At the RPBE//rev-vdW-DF2 level, Al(N(CH$_3$)$_2$)3Br* → Al(N(CH$_3$)$_2$)3* + Br* on the Al-terminated γ-TiAl(110) surface (remark: this method puts whole depositions too far uphill) shows a reaction energy (each species adsorbed separately) of -0.18 eV. According to r2SCAN-D4//ωB97X-D3(BJ), the gas-phase ion-pair formation e⁻ + SiH2BrI → SiH2I⁺ + Br⁻ + e⁻ (remark: not checked against measurements) has a thermochemical threshold energy at 0 K of 8.24 eV. According to DFT-r2SCAN, Pb on Mo's site in Mo (space group Im-3m) has a relaxation volume (216-site supercell) of 6.6 Å³, a distance from the defect atom to the nearest Mo atom of 2.82 Å and a Bader charge of the Pb defect atom of -0.39 e. At the r2SCAN-D4//ωB97X-D3(BJ) level, vapor-phase HfCl$_3$(OSiH$_3$) splitting into neutral HfCl$_3$ and SiH$_3$O fragments (remark: not checked against measurements) shows a bond dissociation energy at 0 K of 5.92 eV.